r²SCAN+SOC predicts that Au3In in Pm-3m has a calculated Eg of 0.0 eV.